When GaSrF5 (No. 19) is calculated with r2SCAN, the average QTAIM atomic volume of Sr is 16.8 Å^3, the average QTAIM atomic volume of Ga is 6.4 Å^3 and the average QTAIM atomic volume of F is 13.7 Å^3.

When Al2MnY (No. 63) is calculated with r2SCAN, the average QTAIM atomic volume of Y is 16.4 Å^3, the average QTAIM atomic volume of Mn is 21.3 Å^3 and the average QTAIM atomic volume of Al is 19.9 Å^3.